Computed values

When an O atom (neighbours Ga at 1.90 Å (which has 4 O), In at 2.18 Å (5 O), In at 2.27 Å (6 O), In at 2.27 Å (5 O)) in non-crystalline InGaZnO4 formed by cooling at 3 kelvin per picosecond (defect-free, quenched sample 3, 1 eV broadening, energy scale calibrated to ZnO's measured peak) is calculated with LAK with a full core hole on r2SCAN geometries (remark: such values missed their lab check; a learned potential made the glass), the X-ray absorption onset E_onset at the O K edge (0.25 Mb criterion) is 532.23 eV, the centroid energy of the O K-edge absorption spectrum between 528 and 548 eV is 538.47 eV, the photon energy of the 1st of 3 absorption maxima at the oxygen K edge is 533.9 eV, the absorption peak position E_peak at the O K edge (peak 2 of 3) is 538.4 eV and the O K-edge XANES peak position (peak 3 of 3) is 543.3 eV.